1. NbRhAs (niobium rhodium arsenide) (Pnma): DFT-r2SCAN states at the Fermi level per eV per atom of its element (Nb 4d) 1.05, states at the Fermi level per eV per atom of its element (Rh 4d) 0.53, states at the Fermi level per eV per atom of its element (As 4s) 0.019, states at the Fermi level per eV per atom of its element (As 4p) 0.15
2. Ti3Ni2Si3 (Cmcm): DFT-r2SCAN states at the Fermi level per eV per atom of its element (Ti 3d) 0.94, states at the Fermi level per eV per atom of its element (Ni 3d) 0.41, states at the Fermi level per eV per atom of its element (Si 3p) 0.14
3. Sr2Pd6Sb (strontium palladium antimonide) (C2/m): DFT-r2SCAN states at the Fermi level per eV per atom of its element (Sr 4d) 0.28, states at the Fermi level per eV per atom of its element (Pd 4d) 0.35, states at the Fermi level per eV per atom of its element (Sb 5s) 0.081, states at the Fermi level per eV per atom of its element (Sb 5p) 0.83
4. Sc-Pd-Zn-Ga compound Sc4PdZnGa2 (R-3m): DFT-r2SCAN states at the Fermi level per eV per atom of its element (Sc 3d) 0.65, states at the Fermi level per eV per atom of its element (Pd 4d) 0.21, states at the Fermi level per eV per atom of its element (Zn 3d) 0.009, states at the Fermi level per eV per atom of its element (Ga 4s) 0.013, states at the Fermi level per eV per atom of its element (Ga 4p) 0.15
5. Ta-Ni-Au compound Ta2Ni9Au (P4/mmm): DFT-r2SCAN states at the Fermi level per eV per atom of its element (Ta 5d) 0.17, states at the Fermi level per eV per atom of its element (Ni 3d) 0.21, states at the Fermi level per eV per atom of its element (Au 5d) 0.20
6. Zr4SbAs2P (P-6m2): DFT-r2SCAN states at the Fermi level per eV per atom of its element (Zr 4d) 0.49, states at the Fermi level per eV per atom of its element (Sb 5s) 0.009, states at the Fermi level per eV per atom of its element (Sb 5p) 0.063, states at the Fermi level per eV per atom of its element (As 4s) 0.001, states at the Fermi level per eV per atom of its element (As 4p) 0.038, states at the Fermi level per eV per atom of its element (P 3p) 0.043
7. Rh-Pd-Ga compound Rh3PdGa4 (Pmmm): DFT-r2SCAN states at the Fermi level per eV per atom of its element (Rh 4d) 0.80, states at the Fermi level per eV per atom of its element (Pd 4d) 0.34, states at the Fermi level per eV per atom of its element (Ga 4s) 0.090, states at the Fermi level per eV per atom of its element (Ga 4p) 0.26
8. Mg-Co-Ir-Sn compound MgCoIrSn (F-43m): DFT-r2SCAN states at the Fermi level per eV per atom of its element (Co 3d) 0.29, states at the Fermi level per eV per atom of its element (Ir 5d) 0.28, states at the Fermi level per eV per atom of its element (Sn 5s) 0.026, states at the Fermi level per eV per atom of its element (Sn 5p) 0.21
9. WMoB2 (Amm2): DFT-r2SCAN states at the Fermi level per eV per atom of its element (W 5d) 0.64, states at the Fermi level per eV per atom of its element (Mo 4d) 0.74, states at the Fermi level per eV per atom of its element (B 2p) 0.092
10. Mg-Ir-In compound Mg2IrIn (P6_3/mmc): DFT-r2SCAN states at the Fermi level per eV per atom of its element (Ir 5d) 0.47, states at the Fermi level per eV per atom of its element (In 5s) 0.076, states at the Fermi level per eV per atom of its element (In 5p) 0.70
11. HfTa3V8 (P3m1): DFT-r2SCAN states at the Fermi level per eV per atom of its element (Hf 5d) 0.97, states at the Fermi level per eV per atom of its element (Ta 5d) 0.71, states at the Fermi level per eV per atom of its element (V 3d) 1.08
12. C15 LuRh2 (Fd-3m): DFT-r2SCAN states at the Fermi level per eV per atom of its element (Lu 5d) 0.35, states at the Fermi level per eV per atom of its element (Lu 4f) 0.001, states at the Fermi level per eV per atom of its element (Rh 4d) 0.52
13. Sc4Ni2Cu3 (P-3m1): DFT-r2SCAN states at the Fermi level per eV per atom of its element (Sc 3d) 0.74, states at the Fermi level per eV per atom of its element (Ni 3d) 0.35, states at the Fermi level per eV per atom of its element (Cu 3d) 0.087
14. BiMnRhO6 (bismuth manganese rhodium oxide) (P4_2nm): r²SCAN+U states at the Fermi level per eV per atom of its element (Bi 6s) 0.028, states at the Fermi level per eV per atom of its element (Bi 6p) 0.036, states at the Fermi level per eV per atom of its element (Mn 3d) 0.33, states at the Fermi level per eV per atom of its element (Rh 4d) 2.02, states at the Fermi level per eV per atom of its element (O 2p) 0.28
15. Ti6InSb2 (titanium indium antimonide) (P-62m): DFT-r2SCAN states at the Fermi level per eV per atom of its element (Ti 3d) 0.67, states at the Fermi level per eV per atom of its element (In 5s) 0.008, states at the Fermi level per eV per atom of its element (In 5p) 0.032, states at the Fermi level per eV per atom of its element (Sb 5s) 0.002, states at the Fermi level per eV per atom of its element (Sb 5p) 0.046
16. Ba-Mg-Bi compound BaMgBi3 (Pbcm): r²SCAN+rVV10 states at the Fermi level per eV per atom of its element (Ba 5d) 0.40, states at the Fermi level per eV per atom of its element (Bi 6s) 0.012, states at the Fermi level per eV per atom of its element (Bi 6p) 0.40